Task: estimate the RPBE + defect scattering theory result for a Nb-on-Si antisite defect in niobium disilicide (space group P6$_{2}$22, #180) (remark: not checked against measurements).
Answer: residual resistivity in the dilute limit (averaged over directions) 57.7 μΩ cm per at.%

Task: estimate the PBE0-D3(BJ)/SMD//B3LYP-D4 with no outer waters result for the aqueous half-reaction [CuO(H2O)4]⁺ + H2O + H⁺ + e⁻ ⇌ [Cu(OH)(H2O)5]⁺ (remark: the same calculation in ωB97M-V/SMD missed its lab check; the method's mean absolute error on like measurements is 0.38 V).
Answer: standard reduction potential vs SHE 2.31 V

Task: estimate the a collision-limit estimate on r²SCAN-D4//PBE0-D3(BJ) result for the gas-phase reaction Bi(CF3)Cl2 → BiCl2 + CF3 (remark: not checked against measurements).
Answer: log10 of an upper bound on the high-pressure rate constant in s⁻¹ (200 °C) -0.1, log10 of an upper bound on the high-pressure rate constant in s⁻¹ (300 °C) 3.2 and log10 of an upper bound on the high-pressure rate constant in s⁻¹ (400 °C) 5.5

Task: estimate the HISS result for a vacant N site next to a Mg dopant on a Si site in β-trisilicon tetranitride (N sublattice position coordinated by 3 Si atoms, mean separation 1.73 Å, total spin magnetization 1 μB (charge state 0), 0 μB (charge state -1)) (remark: one charge is never the lowest (negative U); from an extrapolated curve; such values missed their lab check).
Answer: relaxation energy (charge 0, from the geometry of charge -1) 1.55 eV and Huang Rhys factor (charge 0, from the geometry of charge -1) 52

Q: What does GGA-PBEsol give for Mo lattice-matched in-plane to an Ir(100) substrate (remark: the same calculation in r2SCAN+rVV10 missed its lab check on wetting)?
A: The energy per atom to add monolayer 1 from the unstrained bulk metal (negative if it wets) is -0.04 eV, the energy per atom to add monolayer 2 from the unstrained bulk metal is 0.05 eV, the energy per atom to add monolayer 3 from the unstrained bulk metal is 0.45 eV, the change in surface energy from the first monolayer, against the bulk metal is -0.09 J/m², the binding energy per atom of the first monolayer against free atoms (positive if bound) is 7.16 eV and the energy per atom to bury the first monolayer under the substrate's top layer is -0.82 eV.

Q: What does B2GP-PLYP-D3(BJ)//ωB97X-D3(BJ) give for the splitting of a free PbS$_{2}$ molecule into neutral PbS and S fragments (remark: not checked against measurements)?
A: The bond dissociation energy at 0 K is 1.71 eV.

Q: What does PBE0-D3(BJ)//ωB97X-D3(BJ) give for the dipolar dissociation (DD) channel e⁻ + Ta(GeH$_{3}$)Cl$_{4}$ → [GeH$_{3}$]⁻ + [TaCl$_{4}$]⁺ + e⁻ (gas phase) (remark: not checked against measurements)?
A: The thermochemical threshold energy at 0 K is 7.37 eV.

Task: estimate the B2GP-PLYP-D3(BJ)//ωB97X-D3(BJ) result for the SO(OH) + OH dissociation channel of the isolated SO(OH)$_{2}$ molecule (parent molecule: sulfurous acid) (remark: not checked against measurements).
Answer: bond dissociation energy at 0 K 3.02 eV

Task: estimate the B3LYP-D4/C-PCM result for the first transition state in the aqueous oxidation of the Si-H bond of Si(OH)-H on an edge of a ten-atom cage cut from silicon and capped with H, as on a (100) face (a cluster model of silicon) by HO2⁻ (3 further explicit waters, etchant at 1 mol/L, multistep oxidation; at this point: Si-O forms).
Answer: Si-H distance (bond to the leaving group) 1.520 Å, magnitude of the imaginary frequency 116 cm-1, Si-O distance (forming bond) 2.319 Å and angle between the forming bond and the bond to the leaving group 173 degrees

Q: What does r²SCAN give for an O vacancy with added H near the interface of amorphous HfO2 on amorphous SiO2 (1.2 Å into the amorphous HfO2 from interface 1) (remark: one site in one model; not checked against measurements)?
A: The binding energy (positive if bound) relative to a free H atom (charge +1 before and after) is 3.70 eV and the binding energy (positive if bound) relative to a free H atom (charge 0 before and after) is 2.85 eV.

Q: What does rev-vdW-DF2//r²SCAN+rVV10 give for the reaction O-H* + MoO2Cl2 → O-MoO2Cl* + HCl on OH-covered m-HfO$_{2}$($\bar{1}$11) (terminal hydroxyls: 2.3 nm⁻², bridging hydroxyls: 2.3 nm⁻²) (1.31 nm² supercell) (remark: not checked against measurements)?
A: The reaction energy (from the separated reactants to the adsorbed products) is -1.90 eV, the reaction energy (from the separated reactants to the separated products) is -1.46 eV and the desorption energy of the gaseous product is 0.44 eV.

Task: estimate the PBEsol on r²SCAN+rVV10 geometries result for the 180° domain wall on the (21$\bar{3}$0) plane in wurtzite Al$_{0.704}$Sc$_{0.296}$N (IDB* domain wall, kink-to-kink distance 2½ cells, step carried by the kinks already present, one random site decoration over 216 sites) (remark: not checked against measurements).
Answer: wall energy 210 mJ/m²

Task: estimate the r²SCAN+rVV10 result for a substrate-free Hf$_{0.5}$Zr$_{0.5}$O$_{2}$ film 2 cation layers thick, cut parallel to the (001) plane of the tetragonal P42/nmc crystal (indexed on a 3.6 × 3.6 × 5.2 Å cell, Hf and Zr in alternate planes, in-plane lattice relaxed, with areas as cut, bare, held to its symmetry) (remark: not checked against measurements; keeps its phase only while its symmetry is held).
Answer: effective coordination number in cation layer 1 (counted from the surface, mean of both faces) 4.9

Q: What does r²SCAN ΔSCF on r²SCAN+rVV10 geometries give for a C atom (bonded to 3 H and C; one of 2 alike) of intact adsorbed iPrOH on bare NiSi(010), in the setting Pnma, whose b is the shortest axis (coverage 0.89 per nm²) (remark: its lab check passed, but had no case like this; the thin slab distorts; the surface is metastable, as it has a lower form; the hole is probably overscreened in this small cell)?
A: The core-level C 1s binding energy (from the Fermi level, calibrated to one measured line) is 285.51 eV.

Q: What does r²SCAN+rVV10 give for trimethylaluminium adsorbed on a full inhibitor layer of butanethiol (bound by BuSH → C4H9S* + ½ H2; 5.7 per nm²) on Ru (0001), bare (1.57 nm² supercell) (remark: not checked against measurements)?
A: The molecular adsorption energy (negative if bound) is -0.45 eV.

Task: estimate the HSE06 result for a vacant O site next to a N dopant on an O site in wurtzite zinc monoxide (charge-state-specific ground-state geometry) (remark: not checked against measurements).
Answer: change in formation energy at a hydrostatic volume change of -1.5% (charge +2, Fermi level at the valence band top) 205 meV, change in formation energy at a hydrostatic volume change of +1.5% (charge +2, Fermi level at the valence band top) -207 meV, change in formation energy at -2% biaxial strain in the (001) plane (charge +2, Fermi level at the valence band top) 293 meV, change in formation energy at +2% biaxial strain in the (001) plane (charge +2, Fermi level at the valence band top) -378 meV, change in formation energy at -1% strain under uniaxial stress along [100] in the most favourable orientation (charge +2, Fermi level at the valence band top) 48 meV and change in formation energy at +1% strain under uniaxial stress along [100] in the most favourable orientation (charge +2, Fermi level at the valence band top) -34 meV

Task: estimate the CCSD(T)//ωB97X-D3(BJ) result for the gas-phase ion-pair formation e⁻ + SeCl(NEtMe) → SeCl⁻ + NEtMe⁺ (rearranged) + e⁻ (remark: not checked against measurements).
Answer: thermochemical threshold energy at 0 K 5.17 eV

Task: estimate the RPBE//r²SCAN+rVV10 result for the reaction Al(NMe2)3* → Al vacancy + Al(NMe2)3(g) at a top Al atom (originally bonded to 5 F) on amorphous AlF3 (1.39 nm² cell) (remark: not checked against measurements; one site of one small amorphous model).
Answer: desorption energy of the etch product 1.44 eV

Q: What does r²SCAN+rVV10//rev-vdW-DF2 give for the reaction COOH* → CO2* + H* on Si-terminated C49-TiSi2(021) (axes a < c < b) (remark: the same calculation in rev-vdW-DF2 missed its lab check)?
A: The activation barrier from the adsorbed reactant is 0.83 eV.

Task: estimate the ωB97M-V/SMD//B3LYP-D4 result for Si–H bond scission in SiH$_{3}$-H by F⁻(aq) (3 additional explicit water molecules, 1 M etchant, associative mechanism) (remark: this method missed its lab check).
Answer: Gibbs energy of the reactant complex relative to the separated reactants (25 °C) 27.0 kJ/mol, Gibbs energy of the first transition state relative to the separated reactants (Si-F forms, 25 °C) 63.4 kJ/mol, Gibbs energy of the intermediate relative to the separated reactants (adduct, 25 °C) 54.2 kJ/mol, Gibbs energy of the second transition state relative to the separated reactants (Si-H breaks and H transfer, 25 °C) 108.2 kJ/mol and Gibbs energy of the product complex relative to the separated reactants (25 °C) -20.9 kJ/mol

Task: estimate the HISS + transition-state theory with a kT/h prefactor result for a Si dangling bond (backed by three Si, a model of the Pb1 centre) near the interface of Si$_{4}$O$_{5}$N$_{2}$ on (001)-oriented Si (1.0 Å into the Si from interface 2, total charge -1, reaction: Si-H → bare Si + H in a nearby bond) (remark: one path at one site in one model; a carrier stays in the bands, so the reacting atoms have another charge; the same calculation in HSE06 missed its lab check).
Answer: log10 of the zero-point-corrected forward rate per second (at 125 °C) -21.1 and log10 of the zero-point-corrected forward rate per second (at 400 °C) -7.0

Task: estimate the HSE06 on r²SCAN geometries result for an In atom (bonded to 6 O; 3.96 Å from the defect) at an O vacancy holding one H (charge +1; as H on metal; the missing O was bonded to 4 In and 1 Zn; nearest metals Zn at 1.9 Å, In at 2.4 Å, In at 2.6 Å, In at 2.8 Å and In at 2.8 Å) in a-In-Zn-O (cation ratio In:Zn = 5:1) (remark: such values missed their lab check, which had only other elements; a learned potential made the glass).
Answer: quadrupole coupling C_Q of ¹¹⁵In -189 MHz

Q: What does r²SCAN-D4//ωB97X-D3(BJ) give for the gas-phase dissociative ionization e⁻ + GaMe3(C2H4) → GaMe3 + C2H4⁺ + 2 e⁻ (remark: not checked against measurements)?
A: The thermochemical threshold energy at 0 K is 10.42 eV.

Q: What does LAK on r²SCAN geometries give for an In atom (neighbours O at 2.02, 2.11, 2.13, 2.16 and 2.22 Å; nearest metal In at 3.12 Å; 2.3 Å from the defect) at an O vacancy (charge +1; the missing O was bonded to 3 In and 1 Ga; nearest metals Ga at 1.8 Å, In at 2.3 Å, In at 2.6 Å, In at 2.7 Å and Ga at 3.6 Å) in a-In-Ga-O (cation ratio In:Ga = 1:1) (remark: a learned potential made the glass; this form is never the stable one in HSE06)?
A: The net s spin on the atom (in its PAW sphere) is 0.005 electrons, the net p spin on the atom (in its PAW sphere) is 0.006 electrons and the net d spin on the atom (in its PAW sphere) is 0.007 electrons.

Q: What does rev-vdW-DF2 on r²SCAN+rVV10 geometries give for one CO2 molecule in non-crystalline SiO$_{2}$ of normal mass density from a bond-switching simulation (at the critical doorway of a single cell, a ring made of 8 Si and 8 O, centred 2.42 Å from the nearest atom in the unperturbed glass structure, O–O closest approach of 2.63 Å) (remark: not checked against measurements; the glass is a bond-switching model)?
A: The barrier to permeation (highest point of the easiest path through the glass, relative to the free gas) is 0.22 eV and the barrier to diffusion (highest point of the easiest path through the glass, relative to the lowest site) is 0.71 eV.

Q: What does LAK on r²SCAN geometries give for an O atom (neighbours Ga at 1.80 Å (which has 4 O), In at 2.16 Å (6 O), In at 2.18 Å (5 O); 2.98 Å from the defect) at an O vacancy (charge +2; the missing O was bonded to 2 In and 1 Ga; nearest metals In at 2.5 Å, In at 2.6 Å, Ga at 2.9 Å, Ga at 3.1 Å and In at 3.5 Å) in amorphous In-Ga oxide (In:Ga = 3:1) (remark: such values missed their lab check; a learned potential made the glass)?
A: The quadrupole coupling C_Q of ¹⁷O is 4.42 MHz and the field-gradient asymmetry η is 0.70.

Task: estimate the r²SCAN result for a Ga atom (bonded to 4 O; 3.35 Å from the defect) at interstitial H (charge +1; as a hydroxyl; nearest metals In at 2.4 Å, In at 2.6 Å, Ga at 2.9 Å, Ga at 3.0 Å and Zn at 3.2 Å) in a-InGaZnO$_{4}$ (low density, 5.24 g/cc) (remark: such values missed their lab check; a learned potential made the glass).
Answer: quadrupole coupling C_Q of ⁷¹Ga 13.7 MHz and field-gradient asymmetry η 0.87

Q: What does a collision-limit estimate on r²SCAN-D4//PBE0-D3(BJ) give for the gas-phase reaction SiH3(NsBu2) → SiH3 + NsBu2 (remark: not checked against measurements)?
A: The log10 of an upper bound on the high-pressure rate constant in s⁻¹ (200 °C) is -16.9, the log10 of an upper bound on the high-pressure rate constant in s⁻¹ (300 °C) is -10.6 and the log10 of an upper bound on the high-pressure rate constant in s⁻¹ (400 °C) is -6.3.

Q: What does PBEsol on r²SCAN geometries give for Al migration by the vacancy mechanism in RuTi (space group Pm-3m) (on Ru's site, paired with a vacancy of Ru, rich limits set by the pure elements or spontaneous vacancies, ignoring other compounds) (remark: the same calculation in r2SCAN missed its lab check; a structure wasn't relaxed in its final electronic state; an upper bound; diffusion in real samples may be far faster)?
A: The activation energy of diffusion with equilibrium vacancies (Ru-rich) is 6.89 eV and the activation energy of diffusion with equilibrium vacancies (Ti-rich) is 5.38 eV.

Task: estimate the r²SCAN-D4/SMD//B3LYP-D4 result for the aqueous cleavage of the Si-N bond of Si(NH2)3-N(CH3)SiH3 (a cluster model of SiCN) by acid hydrolysis with H3O⁺ (3 further explicit waters, etchant at 1 mol/L, associative path) (remark: this method missed its lab check; the change with temperature is unreliable; probably overstates the barrier, as another protonated group would leave first; ωB97M-V's Si-N barriers are far below those from measured etch rates).
Answer: log10 of the Eyring rate per bond in s⁻¹ (80 °C, 1 mol/L of etchant) 3.6 and log10 of the Eyring rate per bond in s⁻¹ (160 °C, 1 mol/L of etchant) 5.1

Q: What does LC-ωPBE-D3(BJ)/SMD//B3LYP-D4 with no outer waters give for the aqueous conversion of [Ti(H3SiO4)(OH)5]²⁻ (octahedral, singlet, ligand bound by 1 O, protonated at O ×3) to [TiO(H2SiO4)(OH)2]²⁻ (tetrahedral, singlet, ligand bound by 1 O, protonated at O ×2) (balanced by liquid water; ligand, in any protonation state: silicate) (remark: not checked against measurements)?
A: The standard Gibbs energy change at 25 °C is -22.1 kJ/mol.

Q: What does GGA-PBEsol give for the band of the rock of CH2 bonded to C and N (mixed with the rock of CH3 bonded to C; the lower in wavenumber of 2 such; one mode per cell) at the reacting site after the step N-H* + Hf(NEtMe)4 → N-Hf(NEtMe)3* + HNEtMe on NH$_{2}$/H-terminated AlN(10$\bar{1}$0) (one NH$_{2}$ on each surface Al, one H on each surface N) (cell area 0.9 nm²) (remark: the product may have lower forms)?
A: The harmonic wavenumber is 779 cm-1.